DFT results

LDA gives a neutral cesium antisite on the rubidium site (Cs_{Rb}) in ordered Cs0.5Rb0.5 [P4/mmm] (Cs-rich environment, 32 atoms per supercell) (remark: doubtful: it includes the strain energy of another functional's geometry) a ΔE_f of -0.02 eV. SevenNet-0 (machine-learned potential) gives a neutral oxygen monovacancy (V_{O}) (site 2 of 6) in Ti3SrBa2O9 [P4mm] (30-atom supercell, elemental reference states) a ΔE_f of 4.84 eV. GGA-PBEsol gives a neutral antimony monovacancy (V_{Sb}) in Zn2SrSb2 [P-3m1] (30-atom supercell, elemental reference states) a ΔE_f of 2.21 eV. GGA-PBE predicts that a neutral zirconium monovacancy (V_{Zr}) in Zr4H7O [P-43m] (24-atom supercell, elemental reference states) has a ΔE_f of 2.85 eV. MACE-MPA-0+D3(BJ) (machine-learned potential) gives the neutral hydrogen interstitial (H_{i}) in ordered W0.5Mo0.5Se2 [P-3m1] (36-atom supercell, elemental reference states) a ΔE_f of 0.55 eV. PET-OMat-S (machine-learned potential) predicts that a neutral phosphorus monovacancy (V_{P}) in FeLiP [P4/nmm] (24-atom supercell, elemental reference states) has a ΔE_f of 3.96 eV. MACE-MPA-0 (machine-learned potential) gives a neutral phosphorus monovacancy (V_{P}) (site 2 of 3) in a sheet of SiP (Si-rich environment, 36 atoms per supercell) a ΔE_f of 1.14 eV. LDA predicts that a neutral S-on-W antisite (site 2 of 4) in W4SSe7 [P3m1] (36-atom cell, from the pure elements) (remark: doubtful: it includes the strain energy of another functional's geometry) has a ΔE_f of 4.50 eV. r²SCAN predicts that a neutral vanadium antisite on the niobium site in VNbN2 [Pmm2] (32-atom supercell, elemental reference states) has a ΔE_f of -0.04 eV. rev-vdW-DF2 gives a neutral tellurium monovacancy (V_{Te}) (next to 3 W) in ordered W0.5Mo0.5Te2 [P-6m2] (24-atom supercell, elemental reference states) a ΔE_f of 2.82 eV. LDA predicts that a neutral indium antisite on the gallium site (In_{Ga}) (site 2 of 2) in ordered In0.75Ga0.25Se [P3m1] (48-atom supercell, elemental reference states) (remark: doubtful: it includes the strain energy of another functional's geometry) has a ΔE_f of -0.10 eV. r²SCAN predicts that a neutral In-on-Al antisite in InAlSb2 [P3m1] (36-atom cell, from the pure elements) has a ΔE_f of -0.02 eV. MACE-MPA-0 (machine-learned potential) gives a neutral Ga vacancy in GaAlO3 [R32] (40-atom cell, from the pure elements) a ΔE_f of 8.88 eV. MACE-MPA-0 (machine-learned potential) predicts that a neutral Sb vacancy (site 2 of 6) in GaAl5Sb6 [Cm] (36-atom cell, from the pure elements) has a ΔE_f of 3.05 eV. PET-OMat-S (machine-learned potential) predicts that a neutral nitrogen monovacancy (V_{N}) (site 2 of 2) in Hf4CN3 [R-3m] (32-atom supercell, elemental reference states) has a ΔE_f of 3.62 eV. GGA-PBEsol predicts that a neutral indium monovacancy (V_{In}) (site 2 of 2) in GaIn2Sb3 [P3m1] (24-atom supercell, elemental reference states) has a ΔE_f of 2.05 eV.